Simulation summary

hybrid DFT (HSE06) predicts that ScInAlN3 in I4mm has a theoretical min. direct gap of 2.149 eV.